Computed values

We ran DFT-r2SCAN on Zr₂Pd₂CuAuIn₂ (P-4m2) and found that its shear elastic modulus is 36.0 GPa, its elastic modulus is 99.7 GPa, its transverse contraction ratio is 0.38, its ρ is 10.3 g/cm³, its bulk modulus is 142 GPa and its A^U is 4.1.

When Ba₂Zn₃GaSn₄ (P-4m2) is calculated with DFT-r2SCAN, the shear elastic modulus is 24.5 GPa, the elastic modulus is 63.1 GPa, the transverse contraction ratio is 0.29, the ρ is 6.49 g/cm³, the bulk modulus is 49.5 GPa and the A^U is 1.7.